HSE06 on r²SCAN geometries gives an In atom (bonded to 6 O; 2.42 Å from the defect) at interstitial H (charge -1; as a hydroxyl; nearest metals In at 2.4 Å, Ga at 2.5 Å, In at 2.8 Å, In at 2.8 Å and In at 3.2 Å) in non-crystalline In–Ga–Zn oxide with [In]:[Ga]:[Zn] = 2:1:1 (remark: such values missed their lab check, which had only other elements; a learned potential made the glass; it may ionize in a larger cell; metals trap two of the electrons, and in HSE06 such forms are almost never as stable as charge +1; includes a lasting rearrangement of the glass) a quadrupole coupling C_Q of ¹¹⁵In of 183 MHz. r²SCAN+rVV10 predicts that the reaction H2(g) + CH3* → H* + CH4(g) (exchange with a surface group; the molecule's H atom bonds to the surface group's C atom, and the rest of the molecule stays on the surface) at a surface In atom on otherwise clean InAs(110) surface (a neighbouring As bears H, 1.57 nm² cell) has a zero-point correction to the activation barrier (from the adsorbed state) of 0.00 eV, a zero-point correction to the transition-state energy (relative to the separated reactants) of 0.06 eV, a zero-point correction to the adsorption energy before reaction of 0.05 eV and a zero-point correction to the reaction energy (from the separated reactants to the separated products) of 0.14 eV. PBEsol on r²SCAN geometries predicts that vacancy-assisted vanadium migration in rhodium monosilicide in Pnma (on Rh's site, paired with a vacancy of Rh, axes b < a < c) (remark: not checked against measurements; an upper bound; activation energies built on it missed their lab check) has a migration barrier (along [010]) of 2.96 eV, a upper bound on the migration barrier (within the (001) plane) of 3.03 eV, a upper bound on the migration barrier (in all three dimensions) of 3.59 eV and a top of the highest hop in which the guest moves (above the lowest guest-vacancy pair) of 2.09 eV. r2SCAN gives an O atom (bonded to 1 In, 1 Ga and 2 Zn; 3.51 Å from the defect) at interstitial H (charge -1; as a hydroxyl; nearest metals Ga at 2.4 Å, Ga at 2.5 Å, In at 2.6 Å, In at 2.7 Å and Zn at 3.2 Å) in amorphous In-Ga-Zn oxide (In:Ga:Zn = 3:1:2) (remark: not checked against measurements; a learned potential made the glass; it may ionize in a larger cell; metals trap two of the electrons, and in HSE06 such forms are almost never as stable as charge +1; without the cell's charged background, about 0.2 eV higher per unit of positive charge; with the core hole its sign may differ) an initial-state O 1s binding-energy shift (relative to its element's mean in the defect-free film) of 0.03 eV and an initial-state O 1s binding-energy shift (relative to the same atom without the defect) of 0.04 eV. HSE06+D3(BJ)//r²SCAN+rVV10 predicts that a 4-atom Sn cluster on bare β-Si$_3$N$_4$(0001) (lowest form found, unreacted with the surface) (remark: the same calculation in r2SCAN+rVV10 missed its lab check; the surface is metastable, as it has a lower form) has a binding energy per atom against isolated adatoms (positive if bound) of 0.40 eV, a binding energy per atom against free atoms (positive if bound) of 4.53 eV and an energy to split into adsorbed clusters of 2 and 2 atoms of 0.55 eV. PBEsol + Kubo-Greenwood gives randomly distributed Ni_W substitutional defects in wolfram in Im$\bar{3}$m (12.0 per 100 lattice sites, atoms at rest, averaged over directions) a residual resistivity of 62.0 μΩ cm and a residual resistivity per defect concentration of 5.2 μΩ cm per % of sites. HSE06 gives substitutional Ba on the Hf site in monoclinic hafnium dioxide (with the pure elements as reservoirs) (remark: a hybrid suits this metal reservoir poorly; not checked against measurements) a formation energy with Fermi level at valence band top (charge +2) of 7.64 eV. RPBE//rev-vdW-DF2 predicts that the reaction Ni(tmeda)Cl2* → Ni(CH3N(CH3)CH2CHN(CH3)CH3)Cl2* + H* on Al/Ni-terminated NiAl(110) precovered with 21.9 Ni per nm² (1.64 nm² cell, tmeda: tetramethylethylenediamine) (remark: may include the slab's own magnetism; the barrier may be too low, as DFT didn't follow the whole path; may be bound too weakly, as this method favours another spin) has an energy of the transition state relative to the gas-phase reactant of 0.77 eV and an energy of the transition state less that on the clean surface, both relative to the gas of -1.78 eV. r²SCAN with semicore states predicts that an O atom (bonded to 4 In at 2.16 to 2.45 Å) in a-InZnO (In:Zn = 5:1) (defect-free, quenched sample 3) (remark: such values missed their lab check; a learned potential made the glass) has a quadrupole coupling C_Q of ¹⁷O of 3.35 MHz. r2SCAN predicts that In on Ga's site next to Ti on Ga's site in β-Ga2O3 in C2/m (charge +1, on the Ga site with 6 O at 1.94 to 2.07 Å, atom: Ti with 6 O at 1.87 to 2.09 Å, part of the defect) has a Bader charge of Ti (ground state) of 2.35 e. RPBE predicts that a single molybdenum adatom on the (111) surface of copper whose outermost layer is 25 at.% molybdenum (remark: not checked against measurements; functionals disagree on its spin; the added element's arrangement is assumed) has a hopping diffusion barrier in the easiest direction of 0.848 eV and a barrier for exchange with a surface atom of 0.651 eV. HSE06 ΔSCF on r²SCAN+rVV10 geometries predicts that a surface O atom (bonded to Si, and to Sb of the adsorbate; 0.4 Å below the adsorbate-free surface's top heavy atom) beside the adsorbed product of the step O-H* + SbI3 → O-SbI2* + HI on (101) surface of α-cristobalite SiO$_2$ with a single-silanol density of 4.9 nm⁻² (coverage 0.61 per nm²) (remark: its lab check passed, but had no case like this; the product may have lower forms; less sure, as electrons probably drifted into a level that the hole pulls down) has a core-level O 1s binding energy (from the vacuum level of the adsorbate-free surface, calibrated to one measured line) of 536.93 eV and a core-level O 1s binding-energy shift (relative to the substrate's own line) of -1.02 eV. r²SCAN+rVV10 gives one Re atom on free-standing monolayer h-BN with a four-atom hole (one N and its three neighbours) whose 6 rim atoms each carry one H (remark: not checked against measurements; a trap on the path costs more to leave; assumes that the spin changes freely) a barrier to pass through the sheet from where it lands of 1.35 eV. r²SCAN+rVV10 predicts that polar orthorhombic (Pca21) HfO$_2$ with Ba on 6.25% of the cation sites and compensating vacancies on 3.12% of the O sites ((001) film at -2% biaxial strain, one quasi-random Hf30Ba2O62 cell) has a mean Bader charge of Ba of 1.52 e, a mean Bader charge of Hf of 2.71 e and a mean Bader charge of O of -1.36 e. ωB97X-D3(BJ) gives gaseous Mn(EtCp)(OH)⁻ (quintet, anion of: (ethylcyclopentadienyl)(hydroxo)manganese) a zero-point energy of 4.108 eV. LC-ωPBE-D3(BJ)/SMD//B3LYP-D4 with no outer waters and a literature proton hydration energy gives the aqueous equilibrium [Ta(C3H2O4)(C3H3O4)(OH)2(H2O)] ⇌ [Ta(C3H2O4)(C3H3O4)(OH)3]⁻ + H⁺ (ligand, in any protonation state: malonate) (remark: the same calculation in ωB97M-V/SMD missed its lab check; the method's mean absolute error on like measurements is 4.1 log units) a pKa at 25 °C of -4.1. harmonic transition-state theory on r²SCAN+rVV10//rev-vdW-DF2 gives the reaction Ru(chd)(CO)3* → Ru(chd)(CO)2* + CO* on Al-terminated RuAl(100) precovered with 14.9 Al per nm² (1.61 nm² cell, chd: 1,3-cyclohexadiene) (remark: the same calculation in rev-vdW-DF2 missed its lab check on clean surfaces' barriers; the saddle has no imaginary mode on a rigid slab; the layer is metastable; may be too fast, as any rise to the separated fragments isn't counted) a log10 of the reaction probability per collision from the gas (300 °C) of 0.0. LAK on r²SCAN geometries predicts that a Zn atom (bonded to 3 O at 1.82 to 1.96 Å) in amorphous Ga-Zn oxide (Ga:Zn = 1:5) (defect-free, quenched sample 7) (remark: such values missed their lab check; a learned potential made the glass) has a quadrupole coupling C_Q of ⁶⁷Zn of 55.4 MHz. r²SCAN+rVV10 gives the reaction Al-N + HCl → Al-Cl + H-N of one molecule with one Al-N bond in glassy Al$_3$O$_3$N (at one 1.89 Å bond picked as typical, with the attacked Al bonded to 2 O and 2 N, and the leaving N to 4 Al at angles of 95°, 105° and 127° to the bond, before the molecule comes) (remark: a learned potential made the glass) a Bader charge of the attacked Al of 2.44 e and a Bader charge of the leaving N of -2.39 e. HSE06+D3(BJ)//r²SCAN+rVV10 gives a single Pd atom adsorbed on clean InP(110) (including any reaction with the surface) (remark: the same calculation in r2SCAN+rVV10 missed its lab check; an atom lies within the surface; it reacts with the surface, and a lower structure may well be missing) a binding energy against the free atom (positive if bound) of 3.44 eV. PBEsol predicts that La-doped ferroelectric HfO$_2$ (Pca21, 6.25% cation substitution, 1.56% of O sites vacant for charge compensation) with dopants filling adjacent (001) cation planes one after another (stress-free, Hf30La2O63 cell, single domain, axis 1 the long one and 3 along the polarization as counted from fluorite) (remark: not checked against measurements) has a piezoelectric constant d33 of -2.5 pm/V, a piezoelectric constant d31 of -2.8 pm/V, a piezoelectric constant d32 of -2.2 pm/V, a piezoelectric constant d15 of -2.9 pm/V, a piezoelectric constant d24 of 7.8 pm/V and a piezoelectric constant d33,f of a clamped film (along c) of -4.10 pm/V. HSE06 gives the F-decorated V_O near the interface between the (001) face of monoclinic HfO$_2$ and amorphous SiO$_2$ (2.0 Å into the amorphous SiO2 from interface 1) (remark: one site in one model) a net spin moment (charge state -1) of 0.00 μB, a length of the F atom's shortest bond, to Si (charge state -1) of 1.589 Å and an intrinsic atomic orbital (IAO) charge of the F atom (charge state -1) of -0.55 e. r2SCAN predicts that interstitial hydrogen in amorphous indium tin oxide (In:Sn = 5:1) (155-atom sample no. 1, Fermi level at the conduction band minimum, against ½H2) (remark: a learned potential made the glass; the activation energy is too high, to judge by measurements on In-Ga-Zn oxides) has a lowest formation energy plus long-range migration barrier (charge +1) of -0.63 eV. r²SCAN+rVV10 predicts that a Zr atom (in C12H33N4Zr; bonded to 4 N, and to O of the surface) of reacted Zr(NEtMe)4 (turned into C12H33N4Zr (with H from the slab, on O)) on non-crystalline Al$_2$O$_3$ carrying 7.2 OH per nm² of surface (coverage 0.45 per nm²) (remark: one small patch, and a learned potential made the glass; the surface is metastable, as it has a lower form; other products may be lower) has a shortest bond length Zr-N of 2.04 Å, a longest bond length Zr-N of 2.38 Å, a bond length Zr-O (to the surface) of 2.24 Å and a height above the adsorbate-free surface's top heavy atom of 1.6 Å.